r2SCAN+SOC run on intermetallic Pt2CuIn4(10-11) surface (R-3m), 3.7 Å thick film (remark: doubtful: it includes the strain energy of another functional's geometry) finished: E_surf = 0.8 J/m²
DFT-PBEsol run on intermetallic Co2Pt4CuAl(010) surface (Cm), 4.1 Å thick film finished: E_surf = 2.2 J/m²
DFT-r2SCAN run on Y2S3 (Pnma), (010) surface, 7.7 Å film finished: E_surf = 0.8 J/m²
DFT-PBEsol run on Cd3Se2Te (Cc), (010) surface, 11.4 Å film finished: E_surf = 0.3 J/m²
rVV10 run on intermetallic V2WRh(110) surface (P4/mmm), 8.6 Å thick film (remark: doubtful: it includes the strain energy of another functional's geometry) finished: E_surf = 2.7 J/m²
DFT-r2SCAN run on Pb3S3SeSn(11-20) surface (R3m), 4.2 Å thick film finished: E_surf = 0.2 J/m²
PET-OMat-S (machine-learned potential) run on Ti2TaNb8 (C2/m), (110) surface, 8.6 Å film finished: E_surf = 2.1 J/m²
vdW-DF3-opt1 run on ordered In0.5Al0.5Bi(110) surface (I-42d), 4.6 Å thick film (remark: doubtful: it includes the strain energy of another functional's geometry) finished: E_surf = 0.4 J/m²